Computed values

According to transition-state theory on r2SCAN+rVV10 (no better than guessing on published processes), the initial uptake of (diisopropylamino)silane after the inhibitor aniline (100 Pa; a layer with a one-molecule gap in each cell wherever it stays) on bare Cu(111) versus amorphous SiO2 with 4.1 OH per nm² (precursor at 10 Pa) (remark: this method missed its lab check on sticking probabilities; first steps on ideal surfaces, not a film's selectivity; one patch of a glass that a learned potential made; the reference surface relaxed to a lower form; the slab has a lower form; this approach missed its lab check on selectivity; uptake on Cu(111) is rough) has a log10 of the uptake rate ratio of Cu(111) to SiO2 at 150 °C of -21.4, a log10 of the uptake rate ratio of Cu(111) to SiO2 at 250 °C of -18.0 and a log10 of the uptake rate ratio of Cu(111) to SiO2 at 350 °C of 1.2.